formula	space group	system	method	Seebeck coefficient with 10¹⁹ electrons per cm³ at 600 K from the bands alone [μV/K]	conductivity mass with 10¹⁹ electrons per cm³ at 600 K [mₑ]	complexity factor with 10¹⁹ electrons per cm³ at 600 K	peak power factor with electrons at 600 K for 10 fs [μW/(cm K²)]	peak power factor with electrons at 600 K for 10 fs along the best axis [μW/(cm K²)]	ratio of the best axis's peak power factor with electrons at 600 K to the worst axis's at that doping
Al$_2$SiTe	I-42d, tetragonal	temperature: 600, bands: hse06, doping: 19	Boltzmann transport at a constant relaxation time (r²SCAN's bands fitted to HSE06's, with spin-orbit coupling)	-383	0.44	3.3	25.8	32.1	2.4